Simulation summary

PBEsol+D3(BJ) predicts that BePbSb2 in I-42d has a calculated energy band gap of 0.00 eV.
PBEsol gives NbVF6 in I4/mmm (+1% uniaxial strain along [110]) a calculated energy band gap of 0.00 eV.
PBEsol predicts that Mg3HgS4 in Cmmm has a calculated energy band gap of 0.17 eV.
r2SCAN50 gives ZnTiF6 in Fm-3m (+1.5% biaxial strain in the (001) plane) a calculated energy band gap of 10.91 eV.
HSE06 predicts that In2PbBr2I2 in C2/m has a calculated energy band gap of 1.80 eV.
rVV10 predicts that MgPbS2 in P6_3mc has a calculated energy band gap of 1.53 eV.
HSEsol predicts that Ga2PSb in Cm has a calculated energy band gap of 0.60 eV.
HSE06 predicts that In4SbAs3 in Pm-3m has a calculated energy band gap of 0.00 eV.
r2SCANh gives LiYSe2 in I4_1/amd (on the lattice of LiYS2) a calculated energy band gap of 2.18 eV.
AM05 gives Sc3Se2S2 in C2/m (+2% biaxial strain in the (001) plane) a calculated energy band gap of 0.00 eV.
Measurements on Al2SiO5 (Pnnm) find a band gap of 9.2 eV (andalusite, 300 K, normal-incidence specular reflectance). PBEsol predicts that Al2SiO5 in Pnnm has a calculated energy band gap of 4.90 eV.
HSE06 gives HfZrSn2S8 in I-4m2 a calculated energy band gap of 1.89 eV.
r2SCAN gives Ga5PAs3Sb in R3m (+2.25% uniaxial strain along [11-20]) (remark: doubtful: so small a gap may close between the k-points) a calculated energy band gap of 0.02 eV.
r2SCAN predicts that Cd5S2Se2Te in R3m has a calculated energy band gap of 0.35 eV.
HSE06+D3(BJ) predicts that SO3 in P2_1/c has a calculated energy band gap of 7.77 eV.
HSE06 gives LaTiSiGe2 in I-4m2 (on the lattice of LaTiAlGe2) a calculated energy band gap of 0.00 eV.